Calculated properties

HfZrSe2Te2 in Pm | DFT-LDA | mean density of states in a window of roughly ±0.2 eV centred on EF 0.210 states/eV per atom
fcc Ru | DFT-LDA | mean density of states in a window of roughly ±0.2 eV centred on EF 1.099 states/eV per atom | average band velocity magnitude at EF 6.700 10⁵ m/s
HfTi3Si3Ge in Pm, biaxially strained by +3.6% in the (010) plane | rSCAN | mean density of states in a window of roughly ±0.2 eV centred on EF 0.321 states/eV per atom | strain energy 31.52 meV/atom | mean in-plane normal stress in the tension-positive convention 8.616 GPa
TaSi in P6_3/mmc, external pressure of 3 GPa | DFT (PBEsol) | mean density of states in a window of roughly ±0.2 eV centred on EF 0.797 states/eV per atom
VWS4 in Cm | PBE+D3(BJ) | mean density of states in a window of roughly ±0.2 eV centred on EF 0.479 states/eV per atom
NbMo3N4 in P-6m2, +1% biaxial strain in the (10-10) plane | DFT (PBE) | mean density of states in a window of roughly ±0.2 eV centred on EF 0.354 states/eV per atom
WMoSb2 in P-6m2, -0.8% biaxial strain in the (10-10) plane | DFT (PBE) | mean density of states in a window of roughly ±0.2 eV centred on EF 0.516 states/eV per atom | average band velocity magnitude at EF 4.903 10⁵ m/s | strain energy 2.075 meV/atom | mean in-plane normal stress in the tension-positive convention -1.996 GPa
TiPtAl2 in Fm-3m, +1% [110] uniaxial strain, lateral dimensions fixed | DFT (PBE) | mean density of states in a window of roughly ±0.2 eV centred on EF 0.686 states/eV per atom | average band velocity magnitude at EF 2.895 10⁵ m/s | spin polarization near EF 63.73 % | maximum atom-resolved spin moment 1.327 μB | strain energy 1.081 meV/atom | stress along the uniaxial loading direction (positive for tension) 2.166 GPa
IrP4 in Immm | r2SCAN+rVV10 | mean density of states in a window of roughly ±0.2 eV centred on EF 0.252 states/eV per atom
MnFeNi6 in P4/mmm | WC | mean density of states in a window of roughly ±0.2 eV centred on EF 0.739 states/eV per atom | spin polarization near EF -37.27 % | maximum atom-resolved spin moment 3.286 μB
TaMoSe4 in P-6m2, biaxially strained by +3% in the (0001) plane | DFT-LDA | mean density of states in a window of roughly ±0.2 eV centred on EF 0.434 states/eV per atom
NbMo2 in Fmmm | revTPSS | mean density of states in a window of roughly ±0.2 eV centred on EF 0.543 states/eV per atom | average band velocity magnitude at EF 7.593 10⁵ m/s
CoSiH3 in Cmcm, external pressure of 4 GPa | optB88-vdW | mean density of states in a window of roughly ±0.2 eV centred on EF 0.118 states/eV per atom
Th2Tl in I4/mcm | DFT (r2SCAN) | mean density of states in a window of roughly ±0.2 eV centred on EF 0.995 states/eV per atom
SnMoS2Se2 in P3m1, +1.6% biaxial strain in the (0001) plane | WC | mean density of states in a window of roughly ±0.2 eV centred on EF 0.240 states/eV per atom
Pd3Bi2AlCl2 in I-4m2 | DFT-LDA | mean density of states in a window of roughly ±0.2 eV centred on EF 0.308 states/eV per atom
Mn6RuPdN2 in P4/mmm | DFT-LDA (remark: doubtful) | mean density of states in a window of roughly ±0.2 eV centred on EF 1.063 states/eV per atom | spin polarization near EF 20.60 % | maximum atom-resolved spin moment 2.958 μB
Co3NiSi4 in R3 | WC | mean density of states in a window of roughly ±0.2 eV centred on EF 0.391 states/eV per atom
TaNbN2 in Pmm2, +3% shear strain between [100] and [001] | DFT (r2SCAN) | mean density of states in a window of roughly ±0.2 eV centred on EF 0.045 states/eV per atom
Co2Ni2SiGe3 in Pm, [010] axis strained uniaxially by -3% | DFT (PBEsol) | mean density of states in a window of roughly ±0.2 eV centred on EF 0.395 states/eV per atom | strain energy 1.845 meV/atom | stress along the uniaxial loading direction (positive for tension) -1.700 GPa
EuGeN2 in P3m1, on the lattice of EuSnN2 | r2SCAN+rVV10 (remark: doubtful) | mean density of states in a window of roughly ±0.2 eV centred on EF 0.738 states/eV per atom | spin polarization near EF 84.14 %
LiOsO3 in R-3c, biaxially strained by +3% in the (10-10) plane | DFT (PBEsol) | mean density of states in a window of roughly ±0.2 eV centred on EF 0.594 states/eV per atom | strain energy 15.28 meV/atom | mean in-plane normal stress in the tension-positive convention 8.324 GPa
θ-TaN | rev-vdW-DF2 | mean density of states in a window of roughly ±0.2 eV centred on EF 0.030 states/eV per atom
Pb5Sb in R32, at the lattice parameters of Hg5Sb | DFT (PBEsol) | mean density of states in a window of roughly ±0.2 eV centred on EF 0.450 states/eV per atom